First-principles data

Compound; System; Theory; Remark; Result
amorphous Si3N4 with surface densities of 4.3 NH2 and 4.3 NH per nm²; "reaction [C4H10O3Si]H* + HfCp(NMe2)3 → [C4H10O3Si]Hf(C5H5)(NMe2)2* + HNMe2 (HfCp(NMe2)3 = (cyclopentadienyl)tris(dimethylamido)hafnium) at a full inhibitor layer of butyltrihydroxysilane (bound by Si(nBu)(OH)3 + NH2* → SiC4H11O3* + NH3; 3.4 per nm²), 1.16 nm² of surface per supercell"; ωB97M-V//r²SCAN+rVV10; "not checked against measurements; an unconfirmed saddle; its edge-sharing tetrahedra may be unusually reactive; one patch of a glass that a learned potential made; the slab has a lower form"; "transition-state energy relative to the separated reactants -0.40 eV; ΔE‡ (from the adsorbed state) 0.50 eV"
a-SiO2 (4.1 OH/nm²); "reaction [C2H3O2]* + HfCp2Cl2 → Cl* + [C2H3O2]Hf(C5H5)2Cl (HfCp2Cl2 = dichlorobis(cyclopentadienyl)hafnium) at a full inhibitor layer of acetic acid (bound by AcOH + OH* → C2H3O2* + H2O; 3.4 per nm²), less one molecule per cell,, 1.45 nm² of surface per supercell"; rev-vdW-DF2//r²SCAN+rVV10; "not checked against measurements; one patch of a glass that a learned potential made; the slab has a lower form"; "transition-state energy relative to the separated reactants 1.48 eV; ΔE‡ (from the adsorbed state) 2.36 eV; reaction energy from the separated reactants to the adsorbed products -0.17 eV; reaction energy between isolated reactants and isolated products 0.40 eV"
clean Ru(0001) surface; "reaction [C5H14NSi]* + RuCp2 → C5H5* + [C5H14NSi]Ru(C5H5)* (RuCp2 = bis(cyclopentadienyl)ruthenium) at a full inhibitor layer of (dimethylamino)trimethylsilane (bound by SiMe3(NMe2) → SiC5H14N* + ½ H2; 1.9 per nm²), 1.57 nm² of surface per supercell"; optB88-vdW//r²SCAN+rVV10; "not checked against measurements; from a constrained structure, not a true saddle"; "transition-state energy relative to the separated reactants 2.46 eV; ΔE‡ (from the adsorbed state) 3.12 eV"
bare W(110); "reaction Hf(MeCp)2Me(OMe) → Hf(MeCp)2(OMe)* + Me* (Hf(MeCp)2Me(OMe) = methoxo(methyl)bis(methylcyclopentadienyl)hafnium) at a full inhibitor layer of butanal (bound by butanal → C4H7O* + ½ H2; 4.0 per nm²), less one molecule per cell,, 1.48 nm² cell"; optB88-vdW//r²SCAN+rVV10; "not checked against measurements; from a constrained structure, not a true saddle; the inhibitors move aside, over an unknown barrier"; "transition-state energy relative to the separated reactants 2.06 eV; ΔE‡ (from the adsorbed state) 3.37 eV; ΔE_TS = E_TS(with inhibitor) − E_TS(without inhibitor), best site on each surface 4.47 eV"